Within optB88-vdW//rev-vdW-DF2, the reaction Ru(cymene)(chd)(g) + 43/2 O2(g) → Ru(s) + 16 CO2(g) + 11 H2O(g) (chd: 1,3-cyclohexadiene, cymene: p-cymene) (remark: this method missed its lab check, putting depositions too far uphill) is found to have an electronic reaction energy of -88.43 eV, a reaction free energy with each gas at 1 bar (200 °C) of -90.76 eV, a reaction free energy with each gas at 1 bar (300 °C) of -91.35 eV and a reaction free energy with each gas at 1 bar (400 °C) of -91.94 eV. The mean line of the regular O atoms 3 to 5.5 Å from the metal in the amorphous HfO2 in a stack of Ti3AlC(001)/a-HfO2/Ti3AlC(001) stack was studied in r2SCAN ΔSCF (remark: one small model of the interface; the oxide's binding energies are probably too high), where its core-level O 1s binding energy (from the Fermi level, calibrated to one measured line) equals 531.42 eV. HfCl4 adsorbed on a full inhibitor layer of 3-hexyne (bound by hexyne + H* → C6H11*; 2.5 per nm²) on OH-terminated amorphous HfO2 (6.7 OH nm⁻²) (1.19 nm² surface unit cell, gas-phase pressure of 10 Pa) was studied in transition-state theory on HSE06-D3(BJ)//r2SCAN+rVV10 (remark: not checked against measurements; one patch of a glass that a learned potential made; with estimated vibrations), where its log10 of the equilibrium fractional coverage by the intact molecule, ignoring reactions (250 °C) equals 0.0. Within CCSD(T)//ωB97X-D3(BJ), gas-phase silyl group transfer between NbI5 and Si2H6 producing Nb(SiH3)I4 and SiH3I (remark: not checked against measurements) is found to have a reaction enthalpy at 298 K of 5.4 kJ/mol. Within transition-state theory on ωB97M-V//r2SCAN+rVV10, the reaction O-H* + HfCl4 → O-HfCl3* + HCl at a full inhibitor layer of bis(dimethylamino)dimethylsilane (bound by SiMe2(NMe2)2 + H* → SiC4H12N* + C2H7N; 0.7 per nm²) on methylated a-SiO2 (SiOCH model) with 2.8 Si-CH3 and 1.4 OH per nm² (1.45 nm² surface unit cell, gas-phase pressure of 10 Pa) (remark: not checked against measurements; one patch of a glass that a learned potential made; the slab may have a lower form; with estimated vibrations) is found to have a Arrhenius activation energy of the reaction from the adsorbed state (250 °C) of 0.61 eV, a log10 of the rate constant of the reaction from the adsorbed state in s⁻¹ (250 °C) of 6.7, a log10 of the reverse rate constant in s⁻¹ (250 °C) of 8.3, a Arrhenius activation energy of desorption of the gaseous product (250 °C) of 0.27 eV, a log10 of the rate constant of desorption of the gaseous product in s⁻¹ (250 °C) of 11.4 and a log10 of the reaction probability per collision (250 °C) of -5.7. An In atom (bonded to 3 Cl, and to Ni of the surface) of intact adsorbed InCl3 on bare (110) face of NiAl (areal coverage of 1.08 per square nanometer) was studied in r2SCAN ΔSCF on r2SCAN+rVV10 geometries (remark: not checked against measurements), where its core-level In 3d5/2 binding-energy shift (relative to In bonded to 3 Cl in gaseous InCl3, after adding the adsorbate-free surface's work function) equals -4.00 eV, its initial-state part of the In 3d5/2 shift (relative to In bonded to 3 Cl in gaseous InCl3, after adding the adsorbate-free surface's work function) equals -1.16 eV and its final-state (screening) part of the In 3d5/2 shift (relative to In bonded to 3 Cl in gaseous InCl3, after adding the adsorbate-free surface's work function) equals -2.84 eV. Within transition-state theory on optB88-vdW//r2SCAN+rVV10, tetrakis(dimethylamido)hafnium adsorbed on amorphous Si3N4 surface with 4.3 F atoms and 4.3 NH groups per nm² (A = 1.16 nm² per cell) (remark: not checked against measurements; one patch of a glass that a learned potential made; the slab has a lower form) is found to have a Arrhenius activation energy of molecular desorption (250 °C) of 1.34 eV, a log10 of the rate constant of molecular desorption in s⁻¹ (150 °C) of 6.0, a log10 of the rate constant of molecular desorption in s⁻¹ (250 °C) of 9.0, a log10 of the rate constant of molecular desorption in s⁻¹ (350 °C) of 11.1 and a log10 of the rate constant of molecular desorption in s⁻¹ (450 °C) of 12.5. Within r2SCAN+rVV10, a neutral S atom on Si's site in H-covered Si(001)-2×1 (2.36 nm² cell) (remark: the dopant has lost some of that site's bonds) is found to have a mean length of the S atom's bonds to the host (in the second atomic layer) of 2.31 Å. SbBr2⁺ formation from gaseous SbClBr2⁺ by neutral loss of Cl was studied in ωB97M-V//ωB97X-D3(BJ) (remark: not checked against measurements), where its dissociation energy at 0 K equals 1.46 eV. Within r2SCAN + Boltzmann transport with a constant mean free path, LaNiIn [P-62m] (r2SCAN structure) (remark: this method missed its lab check; so anisotropic that a polycrystal's value can lie far from the mean) is found to have an ordinary weak-field Hall coefficient at 295 K (negative if electron-like) (field along a) of 1.42 ×10⁻¹⁰ m³/C, an ordinary weak-field Hall coefficient at 295 K (negative if electron-like) (field along c) of 6.36 ×10⁻¹⁰ m³/C and an ordinary weak-field Hall coefficient at 295 K (negative if electron-like) (averaged over directions) of 3.07 ×10⁻¹⁰ m³/C. Within PBEsol on rescaled r2SCAN geometries, B at an interstitial site (B_i) in TiAl3 (titanium trialuminide) [I4/mmm] (B2H6/H2 atmosphere at 1 bar per gas, in the absence of compound formation) (remark: not checked against measurements; beyond the dilute limit, so only a formal value) is found to have a log10 of the solubility in B atoms per host atom (400 °C) of -1.2 and a log10 of the solubility in B atoms per host atom (800 °C) of 1.3. a single gas-phase pair of neutral C and Ga atoms (lowest-energy electronic solution found, vs. two non-interacting atoms) was studied in scalar-relativistic PBE0 (remark: not checked against measurements), where its interaction energy (0.4 Å apart) equals 762.8 eV, its interaction energy (0.45 Å apart) equals 542.9 eV, its interaction energy (0.5 Å apart) equals 388.7 eV, its interaction energy (0.6 Å apart) equals 210.1 eV, its interaction energy (0.7 Å apart) equals 121.6 eV and its interaction energy (0.8 Å apart) equals 73.99 eV. a single gas-phase pair of neutral C and Pd atoms (unrestricted formalism, lowest electronic state obtained) was studied in scalar-relativistic LDA (remark: unlike r2SCAN's), where its net number of unpaired spins (0.6 Å apart) equals 0.00. Within HSE06 hybrid DFT, substitutional C on the Al site (C_Al) in α-alumina (charge 0, spin 1/2, about C3 symmetry, nucleus: C with 3 O at 1.40 Å, part of the defect and with the most spin) is found to have an isotropic ¹³C hyperfine coupling a of 546 MHz, an axial ¹³C hyperfine coupling b (A∥ = a + 2b) of 82.0 MHz, a net spin on the atom (in its Voronoi cell) of 0.714 electrons, a net s spin on the atom (in its PAW sphere) of 0.084 electrons and a net p spin on the atom (in its PAW sphere) of 0.412 electrons. gaseous ZrCl2⁻ (anion of: zirconium dichloride) was studied in ωB97M-V//ωB97X-D3(BJ), where its ground-state spin multiplicity equals 2. Within binary-encounter-Bethe (BEB) theory on Hartree-Fock orbitals with an ωB97M-V threshold, gaseous BMe2(CH2tBu) (name: dimethyl(neopentyl)borane) (remark: not checked against measurements) is found to have a peak total electron-impact ionization cross section of 21.0 Å² and an electron energy at the peak of the ionization cross section of 74 eV. ligand substitution in aqueous medium according to [Ce(HO2)2(H2O)5]⁺ + HO2⁻ → [Ce(HO2)3(H2O)3] + 2 H2O (ligand, in any protonation state: peroxide) was studied in ωB97M-V/C-PCM//B3LYP-D4 with no outer waters (remark: the same calculation in ωB97M-V/SMD missed its lab check), where its log10 of the binding constant at 25 °C equals 16.1. magnesium-doped ZrO2 in the polar Pca2_1 phase, Mg on 3.12% of cation sites with compensating V_O on 1.56% of O sites (Zr31MgO63 SQS (one configuration), (111) film, in-plane strain -3% biaxial, single domain, long axis labelled 1, polarization axis labelled 3 with its sense taken from the fluorite parent) was studied in DFT-LDA (remark: not checked against measurements), where its elastic constant C44 equals 82 GPa, its elastic constant C55 equals 91 GPa and its elastic constant C66 equals 124 GPa. Within ωB97M-V//PBE0-D3(BJ), the gas-phase reaction Se(iPr)2 → SeH(iPr) + propene (remark: not checked against measurements) is found to have an activation enthalpy at 298 K (one step) of 255.3 kJ/mol, a Gibbs energy of activation at 298 K and 1 bar (one step) of 248 kJ/mol, a Gibbs energy of activation at 500 K and 1 bar (one step) of 244 kJ/mol and a Gibbs energy of activation at 700 K and 1 bar (one step) of 240 kJ/mol. Within LAK on r2SCAN geometries, an In atom (neighbours O at 2.07, 2.11, 2.12, 2.17 and 2.32 Å; nearest metal Zn at 3.05 Å; 4.99 Å from the defect) at an O vacancy (charge +1; the missing O was bonded to 2 In and 1 Zn; nearest metals In at 2.0 Å, Zn at 2.1 Å, In at 2.2 Å, In at 3.1 Å and In at 3.3 Å) in a-InZnO (In:Zn = 1:1) (remark: not checked against measurements; a learned potential made the glass; it may ionize in a larger cell; the isotropic part lacks core polarization; this form is never the stable one in HSE06) is found to have an isotropic ¹¹⁵In hyperfine coupling of 53.2 MHz, a principal ¹¹⁵In hyperfine value (smallest in size) of 51.1 MHz, a principal ¹¹⁵In hyperfine value (middle in size) of 51.5 MHz and a principal ¹¹⁵In hyperfine value (largest in size) of 57.0 MHz. A free-standing 1.05 nm thick (110) film of RuAl [Pm-3m] (5 atomic layers, with 7.9 H atoms/nm² adsorbed in an ordered layer on the top face, 300 K, current along [1-10]) was studied in r2SCAN meta-GGA (remark: not checked against measurements; magnetic here, unlike the bulk, perhaps spuriously; functionals differ widely on its moments), where its ballistic conductance per width equals 9.97 G₀/nm, its ballistic conductance per cross-sectional area equals 0.733 ×10¹⁵ S/m², its ratio to the bulk's ballistic conductance per area equals 0.538, its ratio to the bulk's conductivity (at the same constant relaxation time) equals 0.449, its share of the ballistic conductance in the majority spin channel equals 45 % and its ratio to the clean film's ballistic conductance (along the same crystal direction) equals 0.800. the gas-phase reaction [Ca(OH)2]2 → 2 Ca(OH)2 was studied in ωB97M-V//PBE0-D3(BJ) (remark: not checked against measurements), where its dissociation enthalpy at 298 K equals 254.3 kJ/mol, its Gibbs energy of reaction at 298 K and 1 bar equals 208 kJ/mol, its Gibbs energy of reaction at 500 K and 1 bar equals 178 kJ/mol and its Gibbs energy of reaction at 700 K and 1 bar equals 148 kJ/mol. Within r2SCAN+rVV10//rev-vdW-DF2, the reaction Rh(cod)(Cp)* → Rh(cod)* + (Cp)* on Rh(211) (cod: 1,5-cyclooctadiene) (remark: the same calculation in rev-vdW-DF2 missed its lab check; the slab's lower magnetic state isn't used) is found to have an activation barrier from the adsorbed reactant of 0.31 eV and an energy of the transition state relative to the gas-phase reactant of -3.45 eV. the product complex of the gas-phase silylation Ru(EtCp)(dmpd) + SiH4 → Ru(SiH3)(dmpd) + EtCpH (singlet; EtCpH: 1-ethylcyclopentadiene, dmpd: 2,4-dimethylpentadienyl) was studied in PW6B95-D3(BJ)//ωB97X-D3(BJ) (remark: not checked against measurements), where its enthalpy at 298 K relative to the separated reactants equals 8.2 kJ/mol. The reaction Ge-H* + MoO2Cl2 → Ge-MoO2Cl* + HCl (ligand exchange on a hydrogen-ended surface) on Ge(100)-(2×1), with one H on each dimer atom (1.28 nm² cell) was studied in HSE06-D3(BJ)//r2SCAN+rVV10 with a ωB97M-V cluster correction (remark: not checked against measurements), where its adsorption energy before reaction (negative if bound) equals -0.64 eV, its reaction energy (from the separated reactants to the separated products) equals 0.19 eV, its reaction energy (from the separated reactants to the adsorbed products, before desorption) equals -0.07 eV and its desorption energy of the gaseous product equals 0.26 eV. An In atom (bonded to 5 O; 3.63 Å from the defect) at an O vacancy (charge 0; the missing O was bonded to 3 In; nearest metals In at 1.8 Å, In at 2.3 Å, In at 2.3 Å, In at 3.1 Å and In at 3.6 Å) in amorphous phase of In-Ga-Zn-O with 10:1:1 cation stoichiometry was studied in HSE06 on r2SCAN geometries (remark: such values missed their lab check, which had only other elements; a learned potential made the glass; it may ionize in a larger cell), where its quadrupole coupling C_Q of ¹¹⁵In equals -132 MHz. Within r2SCAN + Boltzmann transport (3- and 4-phonon and isotope scattering), cassiterite (tin dioxide) (isotropic average) (remark: not checked against measurements) is found to have a lattice thermal conductivity at 300 K (free paths limited by boundaries to 20 nm) of 12.1 W/(m K), a lattice thermal conductivity at 300 K (free paths limited by boundaries to 100 nm) of 23.8 W/(m K) and a lattice thermal conductivity at 300 K (free paths limited by boundaries to 1000 nm) of 38.0 W/(m K). Al(CH3) adsorbed on Pt(111) was studied in rev-vdW-DF2 (remark: this method missed its lab check), where its formation energy (against Al(s), CH4(g) and H2(g)) equals -2.00 eV. the aqueous oxidation of the Ge-Si bond of Ge(SiH3)(OH)2-SiH3 (a cluster model of SiGe) by HO2⁻ (1 further explicit water, etchant at 1 mol/L, multistep oxidation) was studied in r2SCAN-D4/SMD//B3LYP-D4 (remark: this method missed its lab check; no saddle was found, so a constrained structure stands in for it; with so few waters the separated reactants lie too high, so the etchant seems too reactive), where its Gibbs energy of the second transition state relative to the separated reactants (Ge-Si breaks, 25 °C) equals -0.3 kJ/mol. Within G₀W₀@r2SCAN + r2SCAN relaxation energies, B on P's site in zinc-blende AlP [F-43m] (remark: not converged with the cell's size; not checked against measurements) is found to have a transition level above valence band (-1/-2) of 1.55 eV. thermal ALD of TiSi2 on Si-terminated C54-TiSi2(111) from Ti(N(CH3)2)3Cp, then SiHCl3, then H2 (doses: 10 Pa for 2 s then 100 Pa for 10 s then 100 Pa for 10 s, with 5 s purges) was studied in a mean-field microkinetic model on RPBE//rev-vdW-DF2 (worse than guessing on published processes) (remark: this model missed its lab check; the model has no sink for the precursor's carbon, so any that stays limits growth; saturation is unsure, as dense layers rebuild the surface; no growth of TiSi2; that may be false, as this functional puts deposition too far uphill; not yet steady), where its net Si growth per cycle (300 °C) equals -0.0078 atoms/nm², its net Ti growth per cycle (300 °C) equals 0.00 atoms/nm², its net Si growth per cycle (400 °C) equals 0.00 atoms/nm² and its net Ti growth per cycle (400 °C) equals -0.0093 atoms/nm². Within ωB97M(2)//PBE0-D3(BJ), the gas-phase reaction Ir(acac)(chd) + H2 → IrH(chd) + Hacac (acac: acetylacetonato, chd: 1,3-cyclohexadiene) (remark: not checked against measurements) is found to have a reaction enthalpy at 298 K of 173.2 kJ/mol.